| compound | symmetry | case | theory | remark | result | expt. |
|---|---|---|---|---|---|---|
| (11-20) trigonal Cd2AsCl surface | #156 | film thickness 4.4 Å | PBEsol+D3(BJ) | doubtful: it includes the strain energy of another functional's geometry | surface formation energy 0.32 J/m^2 | - |
| (110) orthorhombic BiLiI4 surface | #74 | film thickness 9.4 Å | hybrid DFT (HSE06) | - | EA 4.27 eV | - |
| cubic Ba6N2BiAs | #225 | - | PET-MAD-S 1.6+D3(BJ) (machine-learned potential) | - | bulk modulus B0 44 GPa | - |
| MgZn2O3 | Imm2 | (010) surface, 4.9 Å film | DFT (PBE) | - | EA 4.01 eV | - |
| (001) scheelite-type WPbO4 surface | #88 | film thickness 12.2 Å | DFT (PBE) | - | calculated direct gap Eg,dir 3.301 eV | bulk WPbO4 (scheelite, I41/a): band gap = 3.9 eV |
| NiFe | P4/mmm | (110) surface, 6.9 Å film | DFT (PBEsol) | - | surface formation energy 2.66 J/m^2 | - |
| 3R-WS2 | R3m | sheet, 3 layers | PET-OMat-S+D3(BJ) (machine-learned potential) | - | cleaving energy 0.54 J/m^2 | - |
| monoclinic BiSb3SeTe5 | #8 | - | HSEsol | - | calculated widest DOS gap near the Fermi level EF 0.315 eV; calculated HOMO-LUMO gap 0.315 eV | - |
| hexagonal W2NbTa3C6 | #189 | - | DFT (r2SCAN) | - | density 13.34 g/cm^3; mean nearest-neighbor separation 2.231 angstrom; lattice constant a 5.197 angstrom; c 5.724 angstrom; average distance between Nb and its 6 nearest neighbours 2.249 angstrom; average distance between W and its 6 nearest neighbours 2.214 angstrom | - |
| trigonal Pt5S2Se8 | #164 | Se_S⁰, relative to the pure elements, supercell of 45 atoms | r²SCAN+rVV10 | doubtful: it includes the strain energy of another functional's geometry | E_form 0.08 eV | - |
| L10 PtNi | - | v_Pt⁰, 32-atom supercell | DFT (PBE) | - | average displacement of first-nearest-neighbor atoms away from the defect site -0.057 angstrom; displacement d_max of the most displaced host atom 0.065 angstrom | - |
| W3MoS4Te3Se | Pm | - | DFT (LDA) | - | effective mass of electrons 0.54 m_e | - |
| (10-10) hcp Cd surface | #194 | film thickness 12.7 Å | r²SCAN+rVV10 | - | E_vac − EF 4.23 eV | Cd (P63/mmc): work function = 4.22 eV (polycrystal or average over low-index faces) |
| IrPd2NiGe2 | P4/nmm | (100) surface, 7.4 Å film | DFT (PBE) | - | N(E) within ~0.2 eV of EF 0.519 states/eV per atom | - |
| (010) monoclinic PdPtSi2 surface | #11 | film thickness 7.1 Å | DFT (PBE) | - | surface formation energy 1.38 J/m^2 | - |
| (100) tetragonal Mo2Ti2CN surface | #119 | film thickness 8.4 Å | DFT (LDA) | - | E_vac − EF 3.80 eV | - |
| orthorhombic ZnMg3F8 | #65 | - | DFT (PBEsol) | - | lattice constant a 6.568 angstrom; lattice parameter b 6.586 angstrom; c 6.152 angstrom | - |
| hexagonal PtPdSi | #189 | - | DFT (PBE) | doubtful: it includes the strain energy of another functional's geometry | formation energy -0.70 eV per atom | - |
| orthorhombic W3Si2Ge4 | #42 | - | DFT (PBE) | - | average distance between Ge and its 10 nearest neighbours 2.713 angstrom | - |
| trigonal WTaS2Se2 | #156 | Bi_Se (next to 3 W), site fraction 1/8 | PBE+D3(BJ) | doubtful | N(E) within ~0.4 eV of EF 0.507 states/eV per atom | - |
| (100) monoclinic Ti2SiGe3 surface | #5 | film thickness 6.4 Å | DFT (PBEsol) | - | E_vac − EF 4.32 eV | - |
| Cs2CuNbSe4 | Fddd | (100) surface, 5.7 Å film | DFT (PBEsol) | - | E_vac − E_VBM 3.89 eV | - |
| trigonal MoWS2Te2 | #156 | As_Te (site 1 of 4), site fraction 1/12 | PBE+D3(BJ) | - | ΔE_sub 0.22 eV | - |
| In3Al3Ga2As8 | Pm | - | DFT (r2SCAN) | doubtful: it includes the strain energy of another functional's geometry | formation energy -0.48 eV per atom | - |
| (101) theta-CuAl2 surface | #140 | film thickness 7.6 Å | DFT (PBE) | - | mean nearest-neighbor separation 2.513 angstrom; height difference between the highest and lowest nuclei in the film 6.277 angstrom; shortest interatomic distance 2.449 angstrom | - |
| (010) orthorhombic Al3AsSb2 surface | #44 | film thickness 19.1 Å | PBE+D3 | doubtful: it includes the strain energy of another functional's geometry | surface formation energy 0.71 J/m^2 | - |
| tetragonal ZrHfGe2O8 | #82 | - | DFT (PBE) | - | V/N 10.7 Å³/atom | - |
| Si | Ia-3 | (110) surface, 14.1 Å film, hydrogen-capped | hybrid DFT (HSE06) | - | calculated direct gap Eg,dir 0.411 eV | bulk Si (BC8, Ia-3): band gap = 0.03 eV (direct) |
| (001) rock-salt MgO surface | - | film thickness 10.5 Å | DFT (r2SCAN) | - | EA 1.15 eV | MgO (rocksalt, Fm-3m): electron affinity = 0.85 eV (300 K) |
| monoclinic Ti2ZrMoHfN5 | #8 | - | DFT (r2SCAN) | - | N(E) within ~0.4 eV of EF 0.376 states/eV per atom | - |
| HfMg | P-6m2 | - | DFT (PBE) | - | lattice constant a 3.042 angstrom; c 5.466 angstrom; density 7.688 g/cm^3; mean nearest-neighbor separation 3.042 angstrom; shortest interatomic distance 3.042 angstrom | - |
| (100) o-HfO2 surface | #29 | film thickness 7.8 Å | DFT (PBE) | doubtful: it includes the strain energy of another functional's geometry | surface formation energy 1.33 J/m^2 | - |